DFT results

crystal  symmetry  functional  density [g cm⁻³]  E_compound − E_competing phases [meV/atom]
FeCrO5P  C2/c, #15  r2SCAN+U  4.13  12